| Compound | Case | Functional | Remark | Result |
|---|---|---|---|---|
| a-InGaZnO$_{4}$ obtained at a quenching rate of 270 K ps⁻¹ | In atom (bonded to 5 O at 2.05 to 2.41 Å), pristine structure from quench run 8 | HSE06 on r²SCAN geometries | such values missed their lab check, which had only other elements; a learned potential made the glass | C_Q (e²qQ/h) of ¹¹⁵In -242 MHz |
| amorphous Al2SiO5 | one H2 molecule, at one cell's lowest site, centred 2.48 Å from the nearest atom of the undisturbed glass, closest contact H to O 2.30 Å | PBE0-D3(BJ) on r²SCAN+rVV10 geometries | not checked against measurements; a learned potential made the glass; bonds of the glass change; counted from a lower form of the glass | ΔE$_{sol}$ (free gas → dissolved state, negative if exothermic) 0.00 eV |
| polar-face SiO$_{2}$/4H-SiC interface model 4 | C atom (bonded to 1 C at 1.53 Å and 3 Si at 1.98 to 1.99 Å; 1.6 Å from the defect's centre; 3.2 Å into the 4H-SiC from the interface at the C face (000-1) of 4H-SiC) at a Si vacancy (charge +2; 3.9 Å into the 4H-SiC from the interface at the C face (000-1) of 4H-SiC) in a stack | HSE06 hybrid DFT | one small model of the interface; atoms move off their sites | ground-state intrinsic atomic orbital (IAO) charge on the carbon atom -0.73 e |
| monoclinic hafnium(IV) oxide | nickel replacing hafnium, μ$_{tot}$(q = -2) = 2 μB, μ$_{tot}$(q = -3) = 1 μB | HSE06 hybrid DFT | such energies were too low in their lab check | vertical photoionisation energy for electron release from charge state -3 1.95 eV |
| amorphous SiO$_{2}$ with 4.1 OH/nm² | reaction O-H* + RuCpEt(CO)2 → O-RuEt(CO)2* + CpH (RuCpEt(CO)2 = dicarbonyl(cyclopentadienyl)(ethyl)ruthenium) at a full inhibitor layer of (dimethylamino)trimethylsilane (bound by SiMe3(NMe2) + H* → SiC3H9* + C2H7N; 2.8 per nm²), slab cell with a surface area of 1.45 nm² | ωB97M-V//r²SCAN+rVV10 | not checked against measurements; one patch of a glass that a learned potential made; the slab has a lower form | reaction energy before product desorption, relative to the separated reactants 1.90 eV |
| (100)-oriented freestanding β-Ga$_{2}$O$_{3}$ (C2/m) film 6 cation layers thick | indexed on a 12.2 × 3.0 × 5.8 Å cell, 2×1 cell, with 2 × (O replaced by 2 F) on each face per 35 Å² cell | r²SCAN+rVV10 | not checked against measurements; the k-mesh can miss a band edge | electron affinity (EA) based on the bulk conduction band edge, averaged over the top and bottom surfaces 6.42 eV |
| cubic yttrium sesquioxide | lithium replacing yttrium, site 8a, first coordination shell 6 × O, average site–O distance 2.28 Å | r²SCAN with HSE06 band edges + a polaron self-interaction correction | the host's gap may be too narrow; the carriers probably lie mostly on the host's atoms | transition level ε(-2/-1) measured from the VBM 1.62 eV; transition level ε(-2/-1) measured down from the CBM 4.03 eV |
| a-Si$_{3}$N$_{4}$ with an areal density of 4.3 per nm² for NH$_{2}$ and 4.3 per nm² for NH | reaction N-H* + Mo(NMe2)4 → N-Mo(NMe2)3* + HNMe2 (Mo(NMe2)4 = tetrakis(dimethylamido)molybdenum) at a full inhibitor layer of acetic acid (bound by AcOH + NH2* → C2H3O2* + NH3; 4.3 per nm²), slab cell with a surface area of 1.16 nm² | optB88-vdW//r²SCAN+rVV10 | not checked against measurements; its edge-sharing tetrahedra may be unusually reactive; its electronic state is in doubt; one patch of a glass that a learned potential made; the slab has a lower form | reaction energy before product desorption, relative to the separated reactants 0.51 eV; net reaction energy with reactants and products at infinite separation 0.38 eV |